Simulation summary

[DFT-PBEsol] PtNiSi2 (Pmn21), (100) surface, 10.5 Å film: surface energy = 1.87 J m⁻²
[DFT-PBE] Ag2ClBr (R-3m) (remark: doubtful: it includes the strain energy of another functional's geometry): formation enthalpy = -0.39 eV per atom
[DFT (LDA)] TiTaAl4 (P2/m), (100) surface, 6.0 Å film: theoretical VBM–CBM gap = 0.00 eV
[DFT-PBEsol] tetragonal Bi1 Ce2 O2 (I4/mmm), (101) facet, 7.6 Å slab: highest spin moment of any atom = 0.618 μ_B